Calculated properties

According to MACE-MPA-0 (machine-learned potential), Ba$_2$CuO$_3$ in Immm (under biaxial strain of +1.5% in the (001) plane) (remark: without LO-TO splitting) has a highest optical phonon frequency at Γ of 457 1/cm.

According to LAK, AgIrSc$_2$ in Fm$\bar{3}$m has a theoretical energy band gap of 0.00 eV.

At the PET-OMAD-S (machine-learned potential) level, Y2ZnGeN4 in I-4 shows an average volume per atom of 14.3 A^3/atom.

At the r2SCAN+rVV10 level, BaO$_4$Pb$_3$ in I4mm ([100] axis strained uniaxially by +0.75%) shows a strain energy per atom of 0.293 meV atom⁻¹ and a stress along the uniaxial loading direction (positive for tension) of 0.624 GPa.

According to r2SCAN meta-GGA, half-Heusler NbRuSb in F$\bar{4}$3m ((001) biaxial strain, ε$_∥$ = -3.6%, ε$_⊥$ = 0) has a ⟨d$_{NN}$⟩ of 2.605 Å, a d$_{min}$(Ru–first shell) of 2.605 Å and a distance from Ru to its farthest first-shell neighbor of 2.605 Å.

According to r2SCAN meta-GGA, AsGa$_3$N$_3$Sb in P3m1 has a density of 6.277 g/cc, a ⟨d$_{NN}$⟩ of 2.031 Å, a lattice constant a of 3.173 Å, a c-axis lattice parameter of 13.59 Å and an average first-shell bond length around the Sb site of 2.169 Å.

At the DFT-LDA level, Ta3Tl in P4/mmm shows a theoretical energy band gap of 0.00 eV.

At the HSE06 hybrid DFT level, GaInO$_8$W$_2$ in Imm2 (at 3 GPa) shows a density of states within about 0.4 eV of the Fermi energy of 0.298 states/eV per atom.

At the HSE06 hybrid DFT level, AlKSi in P$\bar{6}$m2 (lattice fixed to that of KGaSi) shows a theoretical energy band gap of 0.64 eV.

At the SevenNet-0 (machine-learned potential) level, Al$_7$As$_4$Sb$_3$ in R3m shows a G$_{VRH}$ of 22.27 GPa, a polycrystalline Young's modulus (Hill) of 58.96 GPa, an elastic tensor component C$_{11}$ of 86.99 GPa, an elastic tensor component C$_{12}$ of 39.82 GPa, an elastic tensor component C$_{13}$ of 37.19 GPa and an elastic tensor component C$_{33}$ of 99.89 GPa.

According to HSE06+D3(BJ), TaWCSe2 in P3m1 has a bulk modulus B$_0$ of 99 GPa.

According to PBEsol0, InAlGa3PAs4 in Cm has a theoretical energy band gap of 2.21 eV.